Simulation summary

r2SCAN + Boltzmann transport with a constant mean free path gives GaLi2 in Cmcm (r2SCAN structure, axes c < a < b) (remark: this method missed its lab check) an apparent carrier concentration from the magnitude of the mean Hall coefficient at 295 K of 4.56 ×10²² cm⁻³ and a Hall mobility at 295 K normalized to a 1 nm mean free path of 0.876 cm2/V·s.
RPBE//r2SCAN+rVV10 gives the etch step (*O)3Si(OH) + HF(g) → (*O)2SiF(OH) + *OH (HF breaking the Si-O back bond, with a neighbouring group of the surface as the proton's relay) on silanol-terminated alpha-cristobalite SiO2 (101) surface, 4.9 OH nm⁻², all single silanols (1.63 nm² cell) (remark: r2SCAN+rVV10 missed its lab check on barriers; a lower path may exist) an intrinsic barrier from the adsorbed state of 2.45 eV, a relative energy of the transition state, with the separated reactants as zero of 2.04 eV and a reverse barrier of 1.48 eV.
DFT (r2SCAN) predicts that a hydroxyl's H at interstitial H (charge +1) in reduced-density amorphous InGaZnO4 (ρ = 4.75 g cm⁻³) (remark: such values missed their lab check, which had only other elements; a learned potential made the glass; some sites aren't minima in HSE06; some sites include a lasting rearrangement of the glass) has an unsigned quadrupolar coupling C_Q of the ²H nucleus, average of the 3 sites where its oxygen atom has bonds to 2 In and 1 Ga of 0.237 MHz, an unsigned quadrupolar coupling C_Q of the ²H nucleus, average of the 3 sites where its oxygen atom has bonds to 2 In and 1 Zn of 0.280 MHz, a size of the quadrupole coupling C_Q of ²H (mean over the 3 sites where its O is bonded to 3 In) of 0.245 MHz, an unsigned quadrupolar coupling C_Q of the ²H nucleus, average of the 3 sites where its oxygen atom has bonds to 1 In and 1 Ga of 0.281 MHz, a size of the quadrupole coupling C_Q of ²H (mean over the 3 sites where its O is bonded to 1 In, 1 Ga and 1 Zn) of 0.257 MHz and an unsigned quadrupolar coupling C_Q of the ²H nucleus, average of the 7 sites where its oxygen atom has bonds to 1 In and 2 Zn of 0.240 MHz.
r2SCAN+rVV10 predicts that the reaction HfCl4 → HfCl3* + Cl* at a full inhibitor layer of 1,2,4-triazole (bound by triazole → C2H3N3*; 2.7 per nm²) on bare tungsten(110) (1.48 nm² cell) (remark: not checked against measurements) has a transition-state level, with the zero of energy at the separated reactants of -1.62 eV, a transition-state energy relative to the adsorbed state of 0.04 eV, a transition-state destabilization by the inhibitor (positive if raised), inhibited minus uninhibited surface at their respective best sites of 1.40 eV and a ΔE_rxn (separated reactants → adsorbed products) of -2.10 eV.
a mean-field microkinetic model on rev-vdW-DF2 (worse than guessing on published processes) gives thermal Ru ALD on a Ru(0001) substrate (precursor: Ru(ethylbenzene)(1,3-butadiene), first co-reactant: O2, second co-reactant: H2) (doses: 10 Pa for 2 s then 100 Pa for 10 s then 100 Pa for 10 s, with 5 s purges, PhEt: ethylbenzene) (remark: this model missed its lab check; the precursor already loosens a ligand as it lands; the model has no sink for the precursor's carbon, so any that stays limits growth; rests on which adsorbates are assumed to crowd each other; the precursor may go on decomposing, so the real window may end far lower; the film may be impure) a minimum temperature of the ALD window, scanned from 50 to 400 °C of 150 °C.
B2GP-PLYP-D3(BJ)//ωB97X-D3(BJ) predicts that the gas-phase dissociation WO2Me2 → WO2Me + CH3 (remark: not checked against measurements) has a dissociation energy at 0 K of 3.56 eV.
r2SCAN+rVV10 gives a substrate-free film of 2 cation planes cleaved parallel to (111) from a rhombohedral HfO2 crystal (R3) (indexed on a 5.1 × 5.1 × 5.1 Å cell, bare, faces named by its polarization as cut) (remark: not checked against measurements; the film left that phase as it relaxed, and what it became depends on the search) a surface excess energy per unit area relative to the parent crystal, averaged over both sides of 1.324 J/m2, an energy difference E − Em (m: bulk monoclinic P21/c phase) of 1099.2 meV per cation and an electron potential energy in vacuum outside the positive polar surface minus that outside the negative one of 0.00 eV.
ωB97M-V/SMD//B3LYP-D4 predicts that splitting of Si(CH3)(OH)2–OH (a cluster mimicking low-k organosilica) at the Si–O bond by H3PO4 under aqueous conditions (3 further explicit waters, etchant at 1 mol/L, associative path) (remark: this method missed its lab check) has a gas-phase electronic energy term in the Gibbs free energy barrier ΔG‡ at 25 °C of -95.7 kJ mol⁻¹, a solvation part of ΔG_act (continuum model, T = 25 °C) of 104.4 kJ mol⁻¹, a ZPE part of the Gibbs barrier (25 °C) of 8.9 kJ mol⁻¹, a thermal enthalpy component of the free energy barrier at 25 °C of -4.6 kJ mol⁻¹ and a −TΔS contribution to ΔG‡ at 25 °C of 62.0 kJ mol⁻¹.